Calculated properties

Task: estimate the GGA-PBEsol result for trigonal Ac4Cd3In5 [P3m1, No. 156].
Answer: calculated density 8.61 g cm⁻³, formation energy with respect to competing phases 0 meV per atom and density of states at the Fermi energy 0.37 per eV per atom

Q: What does r2SCAN meta-GGA give for cubic Ra3Bi4O12 [Im-3m, No. 229]?
A: The calculated density is 8.83 g cm⁻³, the formation energy with respect to competing phases is 34 meV per atom, the energy of cohesion is 4.19 eV atom⁻¹ and the density of states at the Fermi energy is 0.08 per eV per atom.

Q: What does r2SCAN meta-GGA give for In2AlN3 [Cmc21]?
A: The calculated density is 6.08 g cm⁻³, the formation energy with respect to competing phases is 12 meV per atom and the energy of cohesion is 4.39 eV atom⁻¹.

Q: What does r²SCAN+U give for Mg31NiO32 [R-3m]?
A: The calculated density is 3.70 g cm⁻³ and the formation energy with respect to competing phases is 2 meV per atom.

When Ag2O3 (Fdd2) is measured, the density is 7.084 g/cm³.
Task: estimate the r²SCAN+U result for orthorhombic Ag2O3 [Fdd2, No. 43].
Answer: calculated density 7.00 g cm⁻³

Q: What does r²SCAN+rVV10 give for rhombohedral Mo2Re2N [R-3m, No. 166]?
A: The calculated density is 14.78 g cm⁻³, the formation energy with respect to competing phases is 62 meV per atom, the energy of cohesion is 6.66 eV atom⁻¹ and the density of states at the Fermi energy is 0.50 per eV per atom.

Q: What does r2SCAN meta-GGA give for tetragonal SrLa3Mn4Sn4 [P4mm, No. 99]?
A: The calculated density is 6.17 g cm⁻³, the formation energy with respect to competing phases is 40 meV per atom, the energy of cohesion is 3.85 eV atom⁻¹ and the density of states at the Fermi energy is 0.59 per eV per atom.

Task: estimate the r2SCAN meta-GGA result for PdPtCd2 [P4/mmm].
Answer: calculated density 12.89 g cm⁻³, formation energy with respect to competing phases 3 meV per atom, energy of cohesion 3.41 eV atom⁻¹ and density of states at the Fermi energy 0.23 per eV per atom

Q: What does r²SCAN+U give for monoclinic Pb3Cu8ZnO8 [P2, No. 3]?
A: The calculated density is 7.54 g cm⁻³ and the formation energy with respect to competing phases is 43 meV per atom.

Q: What does r2SCAN meta-GGA give for orthorhombic Ba2Ni2Cu [Cmce, No. 64]?
A: The calculated density is 6.60 g cm⁻³, the formation energy with respect to competing phases is 109 meV per atom, the energy of cohesion is 3.37 eV atom⁻¹ and the density of states at the Fermi energy is 0.56 per eV per atom.

Q: What does r²SCAN+rVV10 give for triclinic YAg3Se3 [P-1, No. 2]?
A: The calculated density is 6.52 g cm⁻³ and the energy of cohesion is 3.95 eV atom⁻¹.

Task: estimate the r²SCAN+U result for orthorhombic BeNiO2 [Fdd2, No. 43].
Answer: calculated density 4.75 g cm⁻³ and formation energy with respect to competing phases 175 meV per atom

Task: estimate the r2SCAN meta-GGA result for monoclinic InTi2O5 [C2/m, No. 12].
Answer: calculated density 4.80 g cm⁻³ and formation energy with respect to competing phases 12 meV per atom

Q: What does r²SCAN+rVV10 give for orthorhombic ScIn2S4 [Imma, No. 74]?
A: The calculated density is 4.15 g cm⁻³, the formation energy with respect to competing phases is 83 meV per atom, the energy of cohesion is 4.30 eV atom⁻¹ and the density of states at the Fermi energy is 0.39 per eV per atom.

Task: estimate the r²SCAN+rVV10 result for monoclinic Au2SbAsTe2 [Cc, No. 9].
Answer: calculated density 9.00 g cm⁻³, formation energy with respect to competing phases 6 meV per atom and energy of cohesion 3.16 eV atom⁻¹

Task: estimate the r2SCAN meta-GGA result for cubic Zr3Pt3Sb4 [I-43d, No. 220].
Answer: calculated density 10.59 g cm⁻³, formation energy with respect to competing phases 65 meV per atom and energy of cohesion 5.32 eV atom⁻¹

Task: estimate the r2SCAN meta-GGA result for orthorhombic BeAl2GeN4 [Pmn21, No. 31].
Answer: calculated density 4.04 g cm⁻³, formation energy with respect to competing phases 22 meV per atom and energy of cohesion 5.43 eV atom⁻¹

Task: estimate the r2SCAN meta-GGA result for tetragonal Ta6Nb4O7 [P4/mmm, No. 123].
Answer: calculated density 11.50 g cm⁻³, formation energy with respect to competing phases 47 meV per atom, energy of cohesion 7.26 eV atom⁻¹ and density of states at the Fermi energy 0.45 per eV per atom

Task: estimate the r2SCAN meta-GGA result for monoclinic Gd5Sc3O12 [P21/c, No. 14].
Answer: calculated density 7.05 g cm⁻³, formation energy with respect to competing phases 50 meV per atom and energy of cohesion 7.05 eV atom⁻¹

Task: estimate the r2SCAN meta-GGA result for Eu2Ta4WMoS12 [Amm2].
Answer: calculated density 6.69 g cm⁻³, formation energy with respect to competing phases -8 meV per atom and energy of cohesion 5.69 eV atom⁻¹

Task: estimate the r2SCAN meta-GGA result for SrCaNi2H6 [P4/mmm].
Answer: calculated density 4.55 g cm⁻³, formation energy with respect to competing phases 18 meV per atom, energy of cohesion 3.20 eV atom⁻¹ and density of states at the Fermi energy 0.17 per eV per atom

Q: What does r2SCAN meta-GGA give for MgZr2 [R-3m]?
A: The calculated density is 4.87 g cm⁻³, the formation energy with respect to competing phases is 57 meV per atom, the energy of cohesion is 4.32 eV atom⁻¹ and the density of states at the Fermi energy is 0.45 per eV per atom.

Task: estimate the rev-vdW-DF2 result for trigonal Tl2SrSb4Si4O20 [P-31m, No. 162].
Answer: calculated density 4.77 g cm⁻³

Q: What does r²SCAN+U give for monoclinic Cu7Ni4Ti2VO14 [C2/m, No. 12]?
A: The calculated density is 5.62 g cm⁻³ and the density of states at the Fermi energy is 0.218 per eV per atom.